Simulation summary

| crystal | system | theory | remark | result |
|---|---|---|---|---|
| the gas-phase reaction SiCl3I → SiCl3 + I | - | optB88-vdW//PBE0-D3(BJ) | - | reaction enthalpy ΔrH at T = 298 K 278.1 kJ/mol |
| gas-phase reaction TiCl4 → TiCl3 + Cl | - | ωB97M-V//PBE0-D3(BJ) | may be wrong, to judge by measurements | reaction enthalpy for bond cleavage at 298 K 351.7 kJ/mol; ΔGr at 298 K and 1 bar 308 kJ/mol; ΔGr at 500 K and 1 bar 278 kJ/mol; ΔGr at 700 K and 1 bar 249 kJ/mol |
| water-induced Ga–As bond scission in aqueous GaCl₂(H₂O)-AsH₂ (a molecular model of GaAs) | hydrolytic cleavage in neat water with 3 additional explicit waters | r2SCAN-D4/SMD//B3LYP-D4 | this method missed its lab check; includes the metal's uptake of water; the metal may hold too few waters | Gibbs free energy of the reactant complex relative to the separated reactants at 25 °C -9.0 kJ/mol; ΔG(TS1) vs. separated reactants (H transfer, 25 °C) 44.0 kJ/mol; free energy ΔG of the uncleaved intermediate (no group other than water added to the metal) measured from the separate reactants at 25 °C 29.1 kJ/mol; G(TS2) − G(separated reactants) for the Ga–As bond-breaking step at 25 °C 40.5 kJ/mol; free energy of the product complex with respect to the isolated reactants at 25 °C -2.6 kJ/mol |
| amorphous In-Ga-Zn oxide (In:Ga:Zn = 5:1:3) | O atom (bonded to 3 In and 1 Zn; to 4 In without the defect; 1.46 Å from the defect) at an O vacancy holding one H (charge +1; as H on metal; the missing O was bonded to 3 In and 1 Zn; nearest metals Zn at 1.6 Å, In at 2.1 Å, In at 2.6 Å, Zn at 3.0 Å and In at 3.0 Å) | DFT (r2SCAN) | not checked against measurements; a learned potential made the glass; without the cell's charged background, about 0.2 eV higher per unit of positive charge; with the core hole its sign may differ | initial-state contribution to the O 1s binding energy shift from the average over O atoms in the defect-free film -0.06 eV; O 1s binding energy shift in the initial-state approximation, relative to the same atom without the defect -0.30 eV |
| Al(CH₂CHCH₂)Cl₂(a) → AlCl₂(a) + CH₂CHCH₂(a), NiAl(110), Al/Ni termination | - | harmonic transition-state theory on r2SCAN+rVV10//rev-vdW-DF2 | the same calculation in rev-vdW-DF2 missed its lab check on barriers | log10 of the rate constant of the forward reaction in s⁻¹ at 200 °C 10.1; log10 of the rate constant of the forward reaction in s⁻¹ at 300 °C 10.5; log10 of the rate constant of the forward reaction in s⁻¹ at 400 °C 10.8; log10 of the site-normalized backward rate constant in s⁻¹ at unit coverages, 300 °C 10.4; log₁₀ of the surface reaction probability per collision from the gas phase at 300 °C 0.0 |
| bare Cu(100) | ordered monolayer of the alkyne C14H26 (R-C≡CH → RCC* + ½ H2, R = dodecyl) | optB88-vdW on rev-vdW-DF2 geometries | not checked against measurements; a small difference, which magnifies errors | reaction energy ΔEr per molecule inserted into the monolayer (from 3.94 to 4.51 molecules/nm², negative if downhill) -1.8 eV; reaction energy ΔEr per molecule inserted into the monolayer (from 4.51 to 5.26 molecules/nm², negative if downhill) -2.4 eV |
| periodic (001) heterostructure of rutile-structured TiO₂ and HfO₂ | I4̄ phase, 2/2 cation-layer periodicity, no external stress | r2SCAN+rVV10 | not checked against measurements; functionals give different space groups | O weight at the valence band maximum (VBM) 0.99; relative contribution of Ti orbitals to the CB edge 0.94 |
| a-Al₂O₃ (7.2 OH/nm²) | MoO2Cl2 adsorbed on a full inhibitor layer of butylphosphonic acid (bound by BuPO3H2 + OH* → PC4H10O3* + H2O; 5.4 per nm²), less one molecule per cell,, 1.11 nm² supercell, gas pressure 10 Pa | transition-state theory on rev-vdW-DF2//r2SCAN+rVV10 | not checked against measurements; one patch of a glass that a learned potential made; the reference layer relaxed to a lower form; the slab has a lower form; with estimated vibrations | log10(θ) at adsorption-desorption equilibrium for the intact molecule, 400 °C, reactions ignored -8.2 |
| amorphous oxide with a metal composition of In:Ga:Zn = 4:2:3 | O atom (bonded to 1 In and 3 Zn; 3.87 Å from the defect) at interstitial H (charge +1; as a hydroxyl; nearest metals Zn at 2.4 Å, Zn at 2.5 Å, Zn at 2.6 Å, In at 2.8 Å and In at 3.6 Å) | LAK on r2SCAN geometries | such values missed their lab check; a learned potential made the glass; includes a lasting rearrangement of the glass | ¹⁷O quadrupolar coupling constant C_Q 2.84 MHz |
| the reaction Ti(cyclo[CCHCHCHCH])* → Ti* + cyclo[CCHCHCHCH]* on Si-terminated C54-TiSi2(111) precovered with 2.2 Ti(Cp) per nm² | 1.82 nm² cell | optB88-vdW//rev-vdW-DF2 | the same calculation in rev-vdW-DF2 missed its lab check on clean surfaces' barriers; the program warned about an electronic state; only an estimate, as no saddle converged | reverse Ea relative to isolated adsorbed products 0.34 eV |
| isolated neutral Ni–Au diatomic system | spin-polarized (unrestricted), lowest state found | scalar-relativistic Hartree-Fock | unlike r2SCAN's | net number of unpaired electrons at 1.4 Å 3; net number of unpaired electrons at 1.5 Å 3; net number of unpaired electrons at 1.6 Å 3; net number of unpaired electrons at 1.8 Å 3; net number of unpaired electrons at 2 Å 3; net number of unpaired electrons at 2.2 Å 3 |
| the aqueous equilibrium [Cr(C3H4N2)(H2O)5]³⁺ ⇌ [Cr(C3H4N2)(OH)(H2O)4]²⁺ + H⁺ | ligand, in any protonation state: pyrazole | r2SCAN-D4/SMD//B3LYP-D4 with no outer waters and a literature proton hydration energy | the same calculation in ωB97M-V/SMD missed its lab check; the method's mean absolute error on like measurements is 4.0 log units | acid ionization constant (pK_a) at 25 °C -4.8 |
| amorphous InGaZnO₄ | In atom (bonded to 5 O; 3.87 Å from the defect) at interstitial H (charge +1; as a hydroxyl; nearest metals Zn at 2.3 Å, Zn at 2.4 Å, Zn at 2.5 Å, In at 2.5 Å and In at 2.7 Å) | DFT (r2SCAN) | such values missed their lab check, which had only other elements; a learned potential made the glass; the sign means little, as η is near 1 | ¹¹⁵In C_Q 265 MHz; asymmetry ηQ of the quadrupole coupling tensor 0.92 |
| amorphous In-Ga-Zn oxide (In:Ga:Zn = 5:1:6) | In atom (neighbours O at 2.07, 2.08 and 2.10 Å; H at 1.71 Å; nearest metal In at 3.15 Å; 1.71 Å from the defect) at an O vacancy holding one H (charge +1; as H on metal; the missing O was bonded to 4 In; nearest metals In at 1.9 Å, In at 2.3 Å, In at 2.3 Å, In at 2.4 Å and In at 3.8 Å) | HSE06 ΔSCF on r2SCAN geometries | not checked against measurements; a learned potential made the glass; without the cell's charged background, about 0.2 eV higher per unit of positive charge | In 3d BE shift vs. mean In BE of the defect-free film 0.34 eV |
| bare GaAs(110) | reaction HfCl4 → HfCl3* + Cl* (dissociative adsorption), 1.35 nm² cell | transition-state theory on HSE06-D3(BJ)//r2SCAN+rVV10 | r2SCAN+rVV10 missed its lab check on barriers | common logarithm of the rate constant in s⁻¹ for the adsorbed reactant to cross the barrier at 100 °C 6.5; common logarithm of the rate constant in s⁻¹ for the adsorbed reactant to cross the barrier at 200 °C 7.8; common logarithm of the rate constant in s⁻¹ for the adsorbed reactant to cross the barrier at 300 °C 8.7; common logarithm of the rate constant in s⁻¹ for the adsorbed reactant to cross the barrier at 400 °C 9.3 |
| RuOF⁻ + O dissociation channel of electron attachment to an isolated RuO₂F molecule | - | CCSD(T)//ωB97X-D3(BJ) | not checked against measurements; a large triples correction; a ground state's spin is unsure | thermochemical onset at 0 K 2.93 eV |